Computed values

| Crystal | Symmetry | System | Method | Remark | Result |
|---|---|---|---|---|---|
| Cl5ILi4Tl2 | I-42m, No. 121 | - | HISS | - | bulk modulus 21 GPa |
| Ag4CuIn | P4/mmm, No. 123 | - | HISS | - | density of states within about 0.2 eV of the Fermi level 0.254 states/eV per atom |
| NiPdPt2Sn2 | Pm, No. 6 | - | DFT (r2SCAN) | doubtful: a label or description may not fit the structure that was computed | energy of mixing from PdPtSn and NiPtSn in the P21/m structure 30.42 meV/atom |
| Ag2SnSiTe4 | Fmm2 | neutral Ag-on-Sn antisite, 32-atom cell, from the pure elements | DFT (LDA) | doubtful: it includes the strain energy of another functional's geometry | formation energy 0.4 eV |